Calculated properties

We ran ωB97M-V/SMD//B3LYP-D4 on the aqueous cleavage of the Si-Si bond of SiH2(OH)-SiH2CH3 (a cluster model of carbon-doped silicon) by F⁻ (3 additional explicit water molecules, 1 M etchant, associative mechanism) (remark: this method missed its lab check) and found that its gas-phase electronic part of the Gibbs energy barrier at 25 °C is -60.7 kJ/mol, its continuum solvation part of the Gibbs energy barrier at 25 °C is 75.4 kJ/mol, its zero-point part of the Gibbs energy barrier at 25 °C is 8.7 kJ/mol, its thermal enthalpy part of the Gibbs energy barrier at 25 °C is -3.8 kJ/mol and its entropic (-TΔS) part of the Gibbs energy barrier at 25 °C is 61.4 kJ/mol.
We ran ωB97M-V/SMD//B3LYP-D4 on oxidation by aqueous H2O2 of the Si–H bond in SiGe modeled as a Si(GeH3)F2–H cluster (extra explicit H2O: 3, etchant: 1 mol/L, reaction type: multistep oxidation) (remark: this method missed its lab check; probably too high, as this functional overestimates saddles with a long O-O bond) and found that its gas-phase electronic part of the Gibbs energy barrier at 25 °C is 28.4 kJ/mol, its continuum solvation part of the Gibbs energy barrier at 25 °C is 18.7 kJ/mol, its zero-point part of the Gibbs energy barrier at 25 °C is -3.8 kJ/mol, its thermal enthalpy part of the Gibbs energy barrier at 25 °C is -1.1 kJ/mol and its entropic (-TΔS) part of the Gibbs energy barrier at 25 °C is 53.6 kJ/mol.
We ran ωB97M-V/SMD//B3LYP-D4 on the Si(NHSiH3)3-NH2 + H3PO4 reaction in water (Si–N bond breaking, silicon nitride cluster model) (3 additional explicit water molecules, 1 M etchant, associative mechanism) (remark: this method missed its lab check; ωB97M-V's Si-N barriers are far below those from measured etch rates) and found that its gas-phase electronic part of the Gibbs energy barrier at 25 °C is -54.9 kJ/mol, its continuum solvation part of the Gibbs energy barrier at 25 °C is 88.1 kJ/mol, its zero-point part of the Gibbs energy barrier at 25 °C is -7.8 kJ/mol, its thermal enthalpy part of the Gibbs energy barrier at 25 °C is 0.0 kJ/mol and its entropic (-TΔS) part of the Gibbs energy barrier at 25 °C is -1.6 kJ/mol.
When Ga–O bond scission in Ga(OH)2(H2O)–OZn(OH)(H2O)2 (cluster model of In-, Ga-, Zn- or Sn-based oxides like IGZO or ITO) by HF in water (3 additional explicit waters, etchant concentration 1 mol/L, via initial coordination of the entering group to the metal) is calculated with ωB97M-V/SMD//B3LYP-D4 (remark: this method missed its lab check; the metal has fewer neighbors than in many solids, so may react far more easily than its film; the metal may hold too few waters; ωB97M-V's barriers on metals are below measured ones; forms with a further bridge, which can be much lower, were left out), the gas-phase electronic part of the Gibbs energy barrier at 25 °C is 61.2 kJ/mol, the continuum solvation part of the Gibbs energy barrier at 25 °C is -33.0 kJ/mol, the zero-point part of the Gibbs energy barrier at 25 °C is -5.1 kJ/mol, the thermal enthalpy part of the Gibbs energy barrier at 25 °C is -1.1 kJ/mol and the entropic (-TΔS) part of the Gibbs energy barrier at 25 °C is 3.0 kJ/mol.